[r2SCAN meta-GGA] ZnPb3STe3 (No. 160), in the Pb3CdSTe3 lattice (remark: doubtful: the cells may differ in a second way, such as a distortion that only some of them made, so their differences needn't come from the stated change): theoretical band gap = 0.52 eV
[PBEsol+DMFT] Ga2Mn2LaC (No. 123): theoretical band gap = 0.00 eV
[HSE06 hybrid DFT] Ga2InSb3 (No. 20): theoretical band gap = 0.50 eV
[HSE06 hybrid DFT] ordered Ga0.4Al0.6P (No. 160), under an applied pressure of 1 GPa: theoretical band gap = 2.17 eV
[HSE06 hybrid DFT] Ni2PdPt (No. 65): theoretical band gap = 0.00 eV
[HSE06 hybrid DFT] Sn2Ag2LaSr (No. 164), in the SrLaAg2Ge2 lattice (remark: doubtful: it relaxed to a cell whose proportions differ from the given one's by over 8%): theoretical band gap = 0.00 eV
[HSE06 hybrid DFT] K2Sb2SSe3 (No. 1): theoretical band gap = 2.01 eV
[HSE06 hybrid DFT] SnO (Pmn21), +2% biaxial strain in the (001) plane: theoretical band gap = 2.20 eV; vs experiment: unstrained SnO (P4/nmm): band gap = 0.7 eV (indirect, approximate)
[DFT (PBEsol)] Zn3Mg2S2Se3 (No. 160): theoretical band gap = 1.55 eV
[HSE06 hybrid DFT] BaBi2Se4 (R-3m), on the lattice of BaBi2S4: theoretical band gap = 1.02 eV
[DFT-LDA] Sn2AgNi2Pd (No. 65): theoretical band gap = 0.00 eV
[DD-PBE0] AlTlLi2Se4 (No. 82), (001) plane strained biaxially by -3%: theoretical band gap = 2.43 eV
[DFT (PBEsol)] AlSc2YN4 (No. 166), (10-10) plane strained biaxially by -0.8% (remark: doubtful: the gap is so narrow that the bands may be crossed or inverted): theoretical band gap = 0.04 eV
[DFT (PBEsol)] In4AlN5 (Imm2), -1.2% uniaxial strain along [010] (remark: doubtful: the gap is so narrow that the bands may be crossed or inverted): theoretical band gap = 0.06 eV
[DFT (PBEsol)] AlLaLi2O4 (No. 121), (110) plane strained biaxially by +1.6%: theoretical band gap = 4.61 eV
[LAK] Al2Ga2P2BiSb (No. 25): theoretical band gap = 0.36 eV
[N12-SX] AgBSe2 (No. 9), under an applied pressure of 8 GPa: theoretical band gap = 0.81 eV
[HSE06 hybrid DFT] carborundum (No. 136): theoretical band gap = 3.03 eV; vs experiment: SiC (phase not stated): band gap = 3.26 eV
[DFT-LDA] PbSi2CGe2 (Cm): theoretical band gap = 0.00 eV
[r²SCAN+D3(BJ)] Be4SO3 (No. 38), (001) plane strained biaxially by +1%: theoretical band gap = 3.65 eV
[DFT (PBEsol)] Pt3Rh2La (No. 65): theoretical band gap = 0.00 eV
[HSE06 hybrid DFT] RbCd4P2As (P4/mmm): theoretical band gap = 0.90 eV
[DFT (PBEsol)] Mo3ZrCN3 (No. 38): theoretical band gap = 0.00 eV
[HSE06 hybrid DFT] PdAuSn2 (P-3m1): theoretical band gap = 0.00 eV
[HSE06 hybrid DFT] Au5Y (No. 189): theoretical band gap = 0.00 eV
[HSE06 hybrid DFT] HgCd3SeTe3 (No. 160): theoretical band gap = 0.85 eV
[HISS] AlNi2Pd (No. 123), uniaxial [001] strain of -1.5%, laterally clamped (remark: doubtful: it relaxed to a cell whose proportions differ from the given one's by over 8%): theoretical band gap = 0.00 eV
[HSE06 hybrid DFT] In3Ni2Sr (No. 191): theoretical band gap = 0.00 eV
[v2-sregTM] Mg2BeS3 (Cc), +3% shear strain between [010] and [001]: theoretical band gap = 3.46 eV
[r²SCAN50] zinc-blende CdS (F-43m): theoretical band gap = 4.59 eV; vs experiment: band gap = 2.4 eV (sphalerite)
[HSE06 hybrid DFT] FeSi2 (I4/mcm) (remark: not the ground state): theoretical band gap = 0.00 eV; vs experiment: FeSi2 (orthorhombic β, Cmce): band gap = 0.85 eV (298 K, direct)
[DFT-LDA] AlGa2AuIr2Ti3 (No. 38): theoretical band gap = 0.00 eV